{"compound": "barium vanadium selenide BaVSe₃", "space_group": "No. 36", "method": "r2SCAN+rVV10", "formation energy per atom [eV per atom]": -1.49}
{"compound": "hafnium nickel silicide Hf₃Ni₇Si₄", "space_group": "No. 12", "method": "DFT-r2SCAN", "formation energy per atom [eV per atom]": -0.75}
{"compound": "intermetallic Ba₂PtBi₅", "space_group": "No. 107", "method": "r2SCAN+rVV10", "formation energy per atom [eV per atom]": -0.57}
{"compound": "Ca2AuGa3Al4", "space_group": "P-4m2", "method": "DFT-r2SCAN", "formation energy per atom [eV per atom]": -0.46}
{"compound": "intermetallic Ti₂MoPt", "space_group": "No. 123", "method": "DFT-r2SCAN", "formation energy per atom [eV per atom]": -0.67}
{"compound": "indium telluride In₅Te₃", "space_group": "No. 63", "method": "r2SCAN+rVV10", "formation energy per atom [eV per atom]": -0.21}
{"compound": "Ti2Fe2Co2InAl", "space_group": "P-4m2", "method": "DFT-r2SCAN", "formation energy per atom [eV per atom]": -0.26}
{"compound": "barium palladium antimonide BaPd₂Sb", "space_group": "No. 59", "method": "r2SCAN+rVV10", "formation energy per atom [eV per atom]": -0.83}
{"compound": "europium germanide EuGe₂", "space_group": "No. 65", "method": "DFT-r2SCAN", "formation energy per atom [eV per atom]": -0.56}
{"compound": "ZrTiCu", "space_group": "P4/nmm", "method": "DFT-r2SCAN", "formation energy per atom [eV per atom]": -0.11}
{"compound": "sodium strontium iron hydride NaSrFeH₆", "space_group": "No. 216", "method": "DFT-r2SCAN", "formation energy per atom [eV per atom]": -0.35}
{"compound": "BaAu2Zn5", "space_group": "Immm", "method": "DFT-r2SCAN", "formation energy per atom [eV per atom]": -0.32}
{"compound": "intermetallic Y₂MnIr₄Ga₃", "space_group": "No. 115", "method": "DFT-r2SCAN", "formation energy per atom [eV per atom]": -0.76}
{"compound": "Nb₄GeC₂S", "space_group": "No. 187", "method": "DFT-r2SCAN", "formation energy per atom [eV per atom]": -0.77}
{"compound": "C₁₀H₁₄N₂O₄S", "space_group": "No. 2", "method": "r2SCAN+rVV10", "formation energy per atom [eV per atom]": -0.34}
{"compound": "Zr8C3P2N3", "space_group": "P-3m1", "method": "DFT-r2SCAN", "formation energy per atom [eV per atom]": -1.45}